First-principles data

Task: estimate the HSE06 on r2SCAN geometries result for an O atom (bonded to 2 In and 1 Ga; 2.94 Å from the defect) at interstitial H (charge -1; as H on metal; nearest metals Ga at 1.7 Å, In at 2.1 Å, Ga at 2.5 Å, Ga at 3.1 Å and Ga at 3.4 Å) in a-In-Ga-O (cation ratio In:Ga = 1:2) (remark: such values missed their lab check; a learned potential made the glass; usually not the lowest form at this charge).
Answer: ¹⁷O quadrupole coupling C_Q (eQV_zz/h) 4.23 MHz

Q: What does r2SCAN+rVV10 on rescaled PBEsol geometries give for a large monolayer island on the (111) surface of Rh (Fm-3m) (unreconstructed, Wulff shape at 0 K from the A step (close-packed, with a square microfacet), the B step (close-packed, with a triangular microfacet) and the open step along [11-2]) (remark: this method missed its lab check; run without spin, though a magnetic state lies lower)?
A: The ratio of total open [11-2] step length to island perimeter, L_open/L_tot is 4 %.

Q: What does HSE06 on r2SCAN+rVV10 geometries give for Be/Sn co-substituted AlN in the layered hexagonal phase, kept flat, with cation-site fractions of 4.17% and 4.17%, respectively (stress-free, Al44Be2Sn2N48 SQS supercell, one configuration) (remark: not checked against measurements)?
A: The total energy relative to the wurtzite structure is 243.6 meV per formula unit.

Task: estimate the r2SCAN meta-GGA result for interstitial H near the interface of Al2O3 on Al0.25Ga0.75N(0001) (4.6 Å into the amorphous Al2O3 from interface 2, the N face, (000-1), of Al0.25Ga0.75N against Al2O3, bonded to 1 O at charge +1, bonded to 1 Al at charge -1) (remark: one site in one model; its depth differs with its charge; the same calculation in HSE06 missed its lab check).
Answer: +1/-1 trap level above the Al0.25Ga0.75N valence band edge 2.51 eV

Task: estimate the r2SCAN+rVV10 result for a short-circuited VN(001)/PbTiO3(001)/VN(001) heterostructure with PbTiO3 in the tetragonal P4mm phase (16 cation planes thick, ending in TiO2 below and PbO above, rock-salt VN strained to fit the film, abrupt single-domain model, polarized toward the top interface) (remark: not checked against measurements; the electrode is strained by up to 5.3%).
Answer: strain normal to the interface at the film's mid-thickness, taking bulk with the same in-plane lattice as zero -0.1 %

Task: estimate the G0W0@ωB97X-D3(BJ)//ωB97X-D3(BJ) result for gaseous MoMeCl5 (name: pentachloro(methyl)molybdenum) (remark: not checked against measurements).
Answer: binding energy of occupied level 7, counted from the highest, with levels of like energy grouped 12.9 eV, binding energy of occupied level 8, counted from the highest, with levels of like energy grouped 13.4 eV, binding energy of occupied level 9, counted from the highest, with levels of like energy grouped 13.8 eV, binding energy of occupied level 10, counted from the highest, with levels of like energy grouped 14.1 eV, binding energy of occupied level 11, counted from the highest, with levels of like energy grouped 14.2 eV and binding energy of occupied level 12, counted from the highest, with levels of like energy grouped 15.0 eV

Task: estimate the transition-state theory on rev-vdW-DF2//r2SCAN+rVV10 result for the etch step (*Ge)(*GeH)2Ge(OCH3) + HCl(g) → (*Ge)(*GeH)GeCl(OCH3) + *GeH2 (HCl breaking the Ge-Ge chain bond) on (110)-oriented germanium in which every top surface atom carries one H atom (periodic slab with a lateral area of 1.36 nm²) (remark: r2SCAN+rVV10 missed its lab check on barriers).
Answer: common logarithm of the rate in s⁻¹ per empty site for crossing the barrier from the gas at 1 Torr and 25 °C -19.6, common logarithm of the rate in s⁻¹ per empty site for crossing the barrier from the gas at 1 Torr and 250 °C -9.9, common logarithm of the rate in s⁻¹ per empty site for crossing the barrier from the gas at 1 Torr and 600 °C -4.6, log10 of the rate constant in s⁻¹ for reaction from the adsorbed state at 25 °C -15.1, log10 of the rate constant in s⁻¹ for reaction from the adsorbed state at 250 °C -3.1 and log10 of the rate constant in s⁻¹ for reaction from the adsorbed state at 600 °C 3.3

Q: What does G0W0@ωB97X-D3(BJ)//ωB97X-D3(BJ) give for gaseous ZnCl(NiPr2) (name: chloro(diisopropylamido)zinc)?
A: The binding energy of occupied level 1, counted from the highest, with levels of like energy grouped is 8.0 eV.